Computed values

Q: What does DFT-r2SCAN give for intermetallic Sr3Mg5Zn6 (Immm)?
A: The permittivity at 633 nm (ε1) is -11 and the permittivity at 633 nm (ε2) is 15.

Q: What does DFT-r2SCAN give for Sr2InGaS5 (Cmc21)?
A: The distance to the next valence band is 0.00 eV.

Task: estimate the r²SCAN+rVV10 result for La4SbTe3 (I4/mmm).
Answer: volume 34.0 Å³/atom

Task: estimate the DFT-HSE06 result for Au8GeSb2 (C2/m).
Answer: computed band gap 0.00 eV

Task: estimate the r²SCAN + spin-orbit coupling result for thallium bismuth oxide (TlBiO2) (C2/c).
Answer: valence spin splitting 0.00 meV, valence spin splitting coefficient α 0.00 eV Å, conduction spin splitting 0.00 meV and conduction spin splitting coefficient α 0.00 eV Å

Q: What does DFT-r2SCAN give for hexagonal perovskite Ru2DyBa3O9?
A: The net moment without 4f moments is 0.00 μB per formula unit.

Q: What does DFT-r2SCAN give for intermetallic Au6Zn12Ga (R-3)?
A: The states at the Fermi level is 0.23 per eV per atom.

Q: What does GW (G0W0@r²SCAN) give for BeAg2SiTe4 (I-4)?
A: The computed least direct gap is 2.03 eV, the quasiparticle weight at valence top is 0.78, the quasiparticle weight at conduction bottom is 0.78, the computed band gap with spin-orbit coupling is 1.75 eV and the computed least direct gap with spin-orbit coupling is 1.87 eV.

Task: estimate the DFT-r2SCAN result for Y3Ru3Ga (Cmcm).
Answer: mean Bader basin volume (Y) 16.1 Å³, mean Bader basin volume (Ru) 25.6 Å³ and mean Bader basin volume (Ga) 19.1 Å³

Q: What does r²SCAN+rVV10 give for Rb2S (Pnma)?
A: The nearest neighbours (Rb–S) is 3.22 Å.

Q: What does r²SCAN+rVV10 give for francium cerium selenide (FrCeSe2) (R-3m)?
A: The mean Bader basin volume (Fr) is 42.6 Å³, the mean Bader basin volume (Ce) is 21.8 Å³ and the mean Bader basin volume (Se) is 39.4 Å³.

Q: What does DFT-r2SCAN give for intermetallic MoPt6Zn (P4/mmm)?
A: The sizes of spin moments (with spin-orbit coupling, Mo) is 0.52 μB.

Q: What does r²SCAN+U shifted to the HSE06 gap give for CrSr2O4Cl (Pbcm)?
A: The computed onset above band gap is 0.17 eV, the onset of direct absorption at 10 per μm is 4.73 eV, the direct absorption at 589 nm is 0.00 per μm and the efficiency of an ideal solar cell 0.5 μm thick by direct absorption is 5.7 %.

Q: What does r²SCAN+U shifted to the HSE06 gap give for K2Mn2P2O7F2 (Pbcn)?
A: The refractive index at long wavelengths is 1.57, the electronic permittivity is 2.48, the refractive index at 589 nm is 1.59, the birefringence at long wavelengths is 0.015, the birefringence at 589 nm is 0.016 and the Abbe number is 71.

Task: estimate the r²SCAN+U shifted to the HSE06 gap result for NiTcO5 (C2/c).
Answer: computed onset above band gap 0.62 eV, onset of direct absorption at 10 per μm 3.41 eV, direct absorption at 589 nm 0.00 per μm and efficiency of an ideal solar cell 0.5 μm thick by direct absorption 7.4 %

Task: estimate the r²SCAN+U result for MnGeO4 (I4_1md).
Answer: net magnetic moment 0.00 μB/atom